Calculations on sulfur at the selenium position in chalcopyrite CuBSe2 (1/16 substitution) with r2SCAN+rVV10 yield a substitution energy of -0.58 eV.

With MACE-MPA-0 (machine-learned potential), we obtain for S substituting for Se in AgCu8Se6 [R-3] (1 in 12) (remark: doubtful: the cells may differ in a second way, such as a distortion that only some of them made, so their differences needn't come from the stated change) a substitution energy of -0.02 eV.

Calculations on mercury at the thallium position in GaTlF6 [R-3, no. 148] (1/4 substitution) with DFT-r2SCAN yield a substitution energy of 3.57 eV.

With DFT (LDA), we obtain for Mg substituting for Zr in ZrS3 [P21/m] (1 in 8) (remark: doubtful: it includes the strain energy of another functional's geometry) a substitution energy of 4.59 eV.

Calculations on Cd substituting for Ag in AgInSe2 [R-3m] (1 in 7) with PET-MAD-S 1.6 (machine-learned potential) yield a substitution energy of -0.78 eV.

With DFT-PBEsol, we obtain for calcium at the rubidium position in AuKRbSb [P21/m, no. 11] (1/8 substitution) (remark: doubtful) a substitution energy of 0.32 eV.

With DFT (LDA), we obtain for Na substituting for Co in CoSn2 [I4/mcm] (1 in 8) (remark: doubtful: it includes the strain energy of another functional's geometry) a substitution energy of 1.45 eV.

Calculations on Cu substituting for Ni in Co2Pd3Ni [Cm] (1 in 6) with MACE-MPA-0 (machine-learned potential) yield a substitution energy of -0.06 eV.

Calculations on lutetium at the barium position (site 2 of 2) in 6H-RuBaO3 (1/6 substitution) with DFT-r2SCAN yield a substitution energy of -0.20 eV.

With DFT-HSE06, we obtain for lead at the aluminum position in AlAg3 [C2/m, no. 12] (1/8 substitution) (remark: doubtful: it includes the strain energy of another functional's geometry) a substitution energy of 0.75 eV.

Calculations on antimony at the lead position in PbY3C [Pm-3m, no. 221] (1/8 substitution) with DFT-r2SCAN yield a substitution energy of -0.31 eV.

With DFT-PBEsol, we obtain for hafnium at the zirconium position (next to 3 N) in Zr3CN [R3m, no. 160] (1/21 substitution) a substitution energy of 0.00 eV.

Calculations on Pb substituting for In in InAu5Sb2 [P21/m] (1 in 4) with DFT-r2SCAN yield a substitution energy of 0.10 eV.

With SCAN+rVV10, we obtain for a sulfur substitutional (site 1 of 2) in graphite (C) [P63/mmc, no. 194] (1/48 substitution) (remark: doubtful: the cell's symmetry or starting geometry may have kept it from a lower structure) a substitution energy of 5.35 eV.

Calculations on yttrium at the barium position (4-fold site) in ordered Ba2.5Sr0.5Mg2 [P4/mmm, no. 123] (1/20 substitution) with DFT-HSE06 yield a substitution energy of 0.62 eV.

With BLYP+D3(BJ), we obtain for phosphorus at the selenium position (site 2 of 4) in ordered In0.625Ga0.375Te0.5Se0.5 [P3m1, no. 156] (1/12 substitution) (remark: doubtful: it includes the strain energy of another functional's geometry) a substitution energy of 1.31 eV.

With optB88-vdW, we obtain for chlorine at the oxygen position (4-fold site) in VCuMgO4 [Cmcm, no. 63] (1/16 substitution) (remark: doubtful: it includes the strain energy of another functional's geometry) a substitution energy of 2.87 eV.

Calculations on La substituting for V (12-fold site) in V3B2 [P4/mbm] (1 in 18) with DFT-PBEsol yield a substitution energy of 6.04 eV.

With DFT-PBEsol, we obtain for cobalt at the ruthenium position in CsCl-type AlRu (1/16 substitution) a substitution energy of 0.09 eV.

With PET-MAD-S 1.6 (machine-learned potential), we obtain for aluminum at the magnesium position (next to 2 Ag, 1 Au, 5 La and 4 Mg) in AgAuLa2Mg4 [Amm2, no. 38] (1/16 substitution) a substitution energy of -0.30 eV.

With OFR2, we obtain for Ta substituting for Ti in TiNb2Ga2 [P4/mbm] (1 in 6) (remark: doubtful: it includes the strain energy of another functional's geometry) a substitution energy of -0.03 eV.

Calculations on Ga substituting for Zn in PbSn2ZnS4 [P1] (1 in 4) with DFT-r2SCAN yield a substitution energy of 0.91 eV.

With DFT-HSE06, we obtain for cobalt at the silver position in AgY2NaSe4 [P2/m, no. 10] (1/4 substitution) (remark: doubtful: it includes the strain energy of another functional's geometry) a substitution energy of -0.16 eV.

With DFT-PBEsol, we obtain for bismuth at the tin position in SnSe [I4/m, no. 87] (1/12 substitution) a substitution energy of 0.77 eV.